First-principles data

With r2SCAN on HSE06 geometries, we obtain for a C self-interstitial paired with interstitial O in 4H-SiC (4H polytype, charge -1, spin 1/2, about Cs symmetry) a total spin population on the C atoms of 0.82 electrons, a total spin population on the O atoms of 0.00 electrons and a total spin population on the Si atoms of 0.18 electrons.